Simulation summary

the aqueous cleavage of the Si-H bond of SiH3-H by OH⁻ with N(CH3)4⁺, 3 further explicit waters, etchant at 1 mol/L, its parts already together, associative path; ωB97M-V/C-PCM//B3LYP-D4 (remark: this method missed its lab check; in ωB97M-V/SMD it lies below a neighboring minimum, so is no barrier from that side); Gibbs energy of the third transition state relative to the separated reactants (H transfer, 25 °C) 25.5 kJ/mol
aqueous-phase scission of the silicon–germanium bond in SiF3-Ge(GeH3)3 (a molecular model for SiGe) by the HF2⁻ ion, 1 M etchant, 3 more waters treated explicitly, associative channel; ωB97M-V/C-PCM//B3LYP-D4 (remark: this method missed its lab check; the vibrations don't confirm a saddle); Gibbs energy of the third transition state relative to the separated reactants (Si-Ge breaks, 25 °C) 5.0 kJ/mol
reaction in water of the H2F3⁻ anion with the silicon nitride model compound Si(OH)F2-NHSiH3 to break the Si–N bond, 1 M etchant, 3 more waters treated explicitly, associative channel; LC-ωPBE-D3(BJ)/SMD//B3LYP-D4 (remark: this method missed its lab check; no saddle was found, so a constrained structure stands in for it); Gibbs energy of the third transition state relative to the separated reactants (Si-N breaks, 25 °C) 4.6 kJ/mol
aqueous Si(OSiH3)2(OCH3)-OSiH3 + H3PO4 reaction (Si–O cleavage, SiO2 cluster model), 1 M etchant, 3 more waters treated explicitly, associative channel; ωB97M-V/SMD//B3LYP-D4 (remark: this method missed its lab check; in ωB97M-V/SMD it lies below a neighboring minimum, so is no barrier from that side); Gibbs energy of the third transition state relative to the separated reactants (Si-O breaks, 25 °C) 70.1 kJ/mol